| Compound | Space group | Case | Functional | Result | measured |
|---|---|---|---|---|---|
| CoFe | Cm | +1.6% [100] uniaxial strain | PBEsol | lattice constant a 8.993 Å; lattice constant b 2.768 Å; lattice constant c 5.567 Å; density 8.694 g/cm³; mean distance to the nearest neighbour 2.409 Å; shortest distance from Fe to its first shell of neighbours 2.404 Å | unstrained CoFe (phase not stated): density = 8031 kg/m³, or 8.031 g/cm³ |
| Ba2O6SnTi | P4/mmm | +1.5% (001) biaxial strain | PBE | calculated smallest direct gap 2.396 eV | - |
| tetragonal barium titanium oxide | - | -1.5% (001) biaxial strain | LDA | mean electronic relative permittivity 6.085; long-wavelength refractive index (mean over directions) 2.467; birefringence (extraordinary less ordinary index) -0.182 | unstrained BaTiO3 (P4mm): electronic permittivity = 5.76 (square of refractive index), size of the birefringence = 0.097 (single crystal, at 450 nm); unstrained BaTiO3 (perovskite, P4mm): refractive index = 2.4 |
| AgInPt6 | P4/mmm | -2% (110) biaxial strain | r2SCAN | lattice constant a 4.027 Å; lattice constant c 7.792 Å; density 18.33 g/cm³; mean distance to the nearest neighbour 2.777 Å; shortest distance from Ag to its first shell of neighbours 2.777 Å; longest distance from Ag to its first shell of neighbours 2.917 Å | - |